At the PBE+D3 level, CdZn2Mg3O6(10-10) surface (#157) (14.9 Å thick film) shows an electron affinity χ of 4.3 eV. According to DFT-LDA, a 2D form of Mo2S3Te has an electron affinity χ of 4.1 eV. At the rSCAN level, Al2PAs(11-20) surface (#160) (9.9 Å thick film) shows an electron affinity χ of 4.6 eV. At the DFT-LDA level, AlGaN2(11-20) surface (#156) (6.3 Å thick film) shows an electron affinity χ of 4.0 eV. At the LAK level, a 2D form of o-silicon monophosphide (1L) shows an electron affinity χ of 3.7 eV. At the HSE06 hybrid DFT level, indium(III) antimonide-I(110) surface (9.2 Å thick film) shows an electron affinity χ of 3.6 eV. In the lab, it shows an electron affinity of 4.59 eV (single crystal, (110) face, photoelectric threshold minus gap). According to r2SCAN meta-GGA, the (11-20) surface of CuPt-ordered GaAlAs2 (R3m) (6.1 Å film) has an electron affinity χ of 4.9 eV. At the GGA-PBEsol level, the (001) surface of NaAsF6 (Fm-3m) (12.1 Å film) shows an electron affinity χ of 4.6 eV. According to SCAN, a 2D form of MgAl2H8 (magnesium tetrahydroaluminate) (#164) (1L) has an electron affinity χ of 2.8 eV. At the r2SCAN meta-GGA level, zinc-blende aluminium arsenide(110) surface (6.1 Å thick film) shows an electron affinity χ of 5.0 eV. In experiments on AlAs (F-43m), the electron affinity is 3.5 eV (approximate value). At the DFT-LDA level, a sheet of W2S3Se (Cm) (3 layers) (remark: doubtful) shows an electron affinity χ of 3.8 eV. According to r2SCAN+D3(BJ), a sheet of Hf2S3Se (Cm) (2 layers) has an electron affinity χ of 5.1 eV. At the PBE+D3 level, Ga3PAs2(10-10) surface (#186) (6.8 Å thick film) shows an electron affinity χ of 3.7 eV. At the HSE06@PBE level, GaInP2(11-20) surface (#156) (8.1 Å thick film) shows an electron affinity χ of 3.5 eV. At the HSE06 hybrid DFT level, SnPbSe2(100) surface (#129) (8.7 Å thick film) shows an electron affinity χ of 3.4 eV. According to GGA-PBE, the (100) face of ZrTiO4 (zirconium titanate) (#119) (7.8 Å thick film) has an electron affinity χ of 3.9 eV.